Q: What does DFT-PBEsol give for LuPb2AsS6 (P4/mmm, no. 123)?
A: The N(E) within ~0.2 eV of EF is 0.683 states/eV per atom.

Task: estimate the DFT-PBE result for ScGa3B4O12 (R32, no. 155).
Answer: heat of formation -2.31 eV per atom

Q: What does DFT-PBEsol give for Pb2HfSnO6 (I4mm, no. 107) (at 2 GPa)?
A: The dilatation ΔV/V is -1.270 %.

Q: What does DFT (LDA) give for GaBP2 (R3m)?
A: The lowest optical-branch frequency at the BZ center (negative for an imaginary mode) is 120.9 1/cm.

Q: What does PBE+U give for La2FeAlO6 (P4/mmm, no. 123)?
A: The net spin moment is 0.49 μB per atom.

Task: estimate the DFT-PBE result for Ba2SrSn3O9 (P4/mmm, no. 123).
Answer: volumetric mass density 6.617 g/cm3, average nearest-neighbor distance ⟨dNN⟩ 2.246 angstrom, unit-cell edge length a 4.163 angstrom, lattice parameter c 12.49 angstrom and mean first-shell distance ⟨R⟩ for the Sn site 2.079 angstrom

Q: What does DFT-r2SCAN give for Sr3Ti4V2O15 (P1)?
A: The calculated k-mesh bandgap (can be wider than the actual bandgap, values under 0.1 eV given as 0) is 0.00 eV.

Task: estimate the DFT-r2SCAN result for cubic NbN.
Answer: average electron speed at the Fermi level 9.271 10⁵ m/s